First-principles data

Li2CeF6 in P-31m by r2SCAN meta-GGA -> theoretical density 4.15 g/cc, energy relative to competing phases 3 meV per atom, E_coh 5.01 eV/atom
RbCsTe in F-43m by DFT (PBE) -> theoretical density 3.35 g/cc, energy relative to competing phases 8 meV per atom, E_coh 2.32 eV/atom
Ir2MgLaSi in P4/nmm by DFT (PBE) -> theoretical density 10.00 g/cc, energy relative to competing phases -52 meV per atom, E_coh 5.85 eV/atom, density of states at the Fermi level 0.39 per eV per atom
PtOsYbB2 in C2/c by r2SCAN meta-GGA -> theoretical density 13.03 g/cc, energy relative to competing phases 58 meV per atom, E_coh 6.27 eV/atom, density of states at the Fermi level 0.43 per eV per atom
EuLaSi4 in I-4m2 by r2SCAN meta-GGA -> theoretical density 5.21 g/cc, E_coh 4.77 eV/atom, density of states at the Fermi level 0.416 per eV per atom
Ga2Bi2Cs2O7 in P-3m1 by r2SCAN meta-GGA -> theoretical density 5.69 g/cc, energy relative to competing phases -21 meV per atom, E_coh 4.16 eV/atom
Fe2SbF3 in C2 by r2SCAN+U -> theoretical density 4.78 g/cc, energy relative to competing phases 291 meV per atom
MoYBa2O6 in Fm-3m by r2SCAN meta-GGA -> theoretical density 6.23 g/cc, energy relative to competing phases -19 meV per atom, E_coh 6.16 eV/atom, density of states at the Fermi level 0.29 per eV per atom
Sc2Cu2PbO5 in C2/m by r2SCAN+rVV10 -> theoretical density 5.69 g/cc, E_coh 5.69 eV/atom
AuAgS in Fddd by r2SCAN+rVV10 -> theoretical density 9.11 g/cc, E_coh 3.43 eV/atom [expt.: AuAgS (petrovskaite): density = 9.44 g/cm³ (X-ray density)]
LiV3Os4 in Im-3m by r2SCAN meta-GGA -> theoretical density 14.52 g/cc, E_coh 6.24 eV/atom, density of states at the Fermi level 0.415 per eV per atom
Os2CaLi2O7 in I4/mmm by r2SCAN meta-GGA -> theoretical density 6.87 g/cc, energy relative to competing phases 62 meV per atom, E_coh 5.22 eV/atom
Tl2PtCl6 in Fm-3m by r2SCAN meta-GGA -> theoretical density 5.68 g/cc, energy relative to competing phases -117 meV per atom, E_coh 2.95 eV/atom [expt.: density = 5.76 g/cm³ (290 K)]
Mg(OH)2·H2O in C2 by r2SCAN+D3 -> theoretical density 2.05 g/cc, energy relative to competing phases 41 meV per atom
RbMnVO4 in P63 by DFT (PBE) -> theoretical density 3.27 g/cc, energy relative to competing phases -34 meV per atom, E_coh 5.35 eV/atom
IrOsTa3B2 in Amm2 by DFT (PBE) -> theoretical density 16.96 g/cc, energy relative to competing phases 69 meV per atom, E_coh 8.11 eV/atom, density of states at the Fermi level 0.52 per eV per atom